DFT results

Ti solute atom in the Σ7 (321)/[-111] symmetric tilt GB in face-centred cubic Rh (preferred segregation site, areal solute density 1/0.81 nm⁻²) was studied in r2SCAN, where its r_min(Ti–Rh) measured from the solute equals 2.60 angstrom, its Ti solute charge from Bader analysis equals 1.56 e, its Hirshfeld magnetic moment of the titanium solute equals 0.00 μ_B and its atomic volume of the Ti solute (Voronoi) equals 14.6 Å³.
Within r2SCAN, Ti substituting for Rh at the Σ3 (112)[1-10] symmetric tilt grain boundary in RhAl with the CsCl structure (preferred segregation site, areal solute density 1/0.87 nm⁻²) is found to have a r_min(Ti–Rh) measured from the solute of 2.47 angstrom, a r_min(Ti–Al) measured from the solute of 2.65 angstrom, a Ti solute charge from Bader analysis of 1.10 e, a Hirshfeld magnetic moment of the titanium solute of 0.81 μ_B and an atomic volume of the Ti solute (Voronoi) of 14.6 Å³.